Calculations on hexagonal wurtzite AlN with a cation-site Si fraction of 8.33% and an anion-site C fraction of 8.33% (fully relaxed, single Al44Si4C4N44 SQS) with GGA-PBEsol yield a static permittivity perpendicular to c (at fixed strain) of 8.61 and a static permittivity along c (at fixed strain) of 10.34. With r²SCAN+rVV10, we obtain for wurtzite GaN with Be on 8.33% of the cation sites and Ge on 8.33% of the cation sites (stress-free, one quasi-random Ga40Be4Ge4N48 cell) (remark: not checked against measurements) a static permittivity perpendicular to c (at fixed strain) of 9.75 and a static permittivity along c (at fixed strain) of 10.92. With r²SCAN+rVV10, we obtain for wurtzite AlN alloyed with Gd at 33.3% of the cation sites ((0001)-oriented film at -3% biaxial strain, single Al32Gd16N48 special quasirandom structure) (remark: not checked against measurements) a static permittivity perpendicular to c (at fixed strain) of 11.12 and a static permittivity along c (at fixed strain) of 12.50. Calculations on wurtzite Al0.67Sc0.33N alloyed with La at 16.7% of the cation sites ((0001)-oriented film at -1% biaxial strain, single Al24Sc16La8N48 special quasirandom structure) with r²SCAN+rVV10 (remark: not checked against measurements) yield a static permittivity perpendicular to c (at fixed strain) of 13.59 and a static permittivity along c (at fixed strain) of 16.35. With r²SCAN+rVV10, we obtain for wurtzite Al0.67Sc0.33N alloyed with Ga at 16.7% of the cation sites ((0001)-oriented film at +3% biaxial strain, single Al24Sc16Ga8N48 special quasirandom structure) (remark: not checked against measurements) a static permittivity perpendicular to c (at fixed strain) of 10.31 and a static permittivity along c (at fixed strain) of 16.22. Calculations on wurtzite AlN alloyed with B at 4.17% of the cation sites ((0001)-oriented film at -1% biaxial strain, single Al46B2N48 special quasirandom structure) with GGA-PBEsol (remark: not checked against measurements) yield a static permittivity perpendicular to c (at fixed strain) of 8.27 and a static permittivity along c (at fixed strain) of 9.75. Calculations on hexagonal wurtzite AlN with a cation-site Be fraction of 4.17% and an anion-site O fraction of 4.17% (fully relaxed, single Al46Be2N46O2 SQS) with HSE yield a static permittivity perpendicular to c (at fixed strain) of 7.76 and a static permittivity along c (at fixed strain) of 9.10. Calculations on wurtzite Al0.67Sc0.33N with La on 8.33% of the cation sites ((0001) film at 0% biaxial strain, one quasi-random Al28Sc16La4N48 cell) with r²SCAN+rVV10 (remark: not checked against measurements) yield a static permittivity perpendicular to c (at fixed strain) of 11.27 and a static permittivity along c (at fixed strain) of 15.11. Calculations on wurtzite-structure GaN containing 16.7 at.% magnesium and 16.7 at.% germanium relative to total cations (fully relaxed, single Ga32Mg8Ge8N48 SQS) with HSE (remark: not checked against measurements) yield a static permittivity perpendicular to c (at fixed strain) of 9.35 and a static permittivity along c (at fixed strain) of 10.31. Calculations on wurtzite-structure Al0.75Sc0.25N with 12.5% cation-site occupancy by germanium and 4.17% charge-compensating metal-site vacancies (fully relaxed, single Al28Sc12Ge6N48 SQS) with r²SCAN yield a static permittivity perpendicular to c (at fixed strain) of 9.55 and a static permittivity along c (at fixed strain) of 15.03. With DFT-LDA, we obtain for wurtzite GaN with Nd on 16.7% of the cation sites (stress-free, one quasi-random Ga40Nd8N48 cell) (remark: not checked against measurements) a static permittivity perpendicular to c (at fixed strain) of 11.81 and a static permittivity along c (at fixed strain) of 13.57. With HSE, we obtain for wurtzite-structure ZnO containing 25 at.% lithium and 25 at.% aluminum relative to total cations (fully relaxed, single Zn24Li12Al12O48 SQS) (remark: not checked against measurements) a static permittivity perpendicular to c (at fixed strain) of 8.23 and a static permittivity along c (at fixed strain) of 8.69. With GGA-PBEsol, we obtain for wurtzite GaN alloyed with Sc at 33.3% of cation sites, where Sc-containing and Sc-free basal cation planes alternate (Ga32Sc16N48 cell at its equilibrium lattice parameters) (remark: not checked against measurements) a static permittivity perpendicular to c (at fixed strain) of 11.57 and a static permittivity along c (at fixed strain) of 13.03.